Formula, Symmetry, Case, Method, Remark, Nuclear quadrupole coupling constant e²qQ/h of ⁶¹Ni [MHz]
hexagonal La2O3, -, "point defect Ni_La, charge +1, spin 2, about Cs symmetry, nucleus: Ni with 4 O at 1.86 to 1.93 Å, part of the defect and with the most spin", r2SCAN on HSE06 geometries, "not checked against measurements; a lower, rearranged state exists", -29.6
zinc-blende SiGe, F-43m, "point defect Ni_Si, an ordered alloy, charge +1, spin 1/2, about C3v symmetry, nucleus: Ni with 4 Ge at 2.31 to 2.35 Å, part of the defect and with the most spin", PBEsol on HSE06 geometries, "not checked against measurements; sensitive to the k-mesh; rough, as it's sensitive to the k-mesh", -20.8
anatase (TiO2), -, "point defect Ni_Ti, charge +1, spin 1/2, about Cs symmetry, nucleus: Ni with 6 O at 1.84 to 1.88 Å, part of the defect, 1.84 Å from the atom with the most spin", r2SCAN on HSE06 geometries, "not checked against measurements; a lower, rearranged state exists", -10.4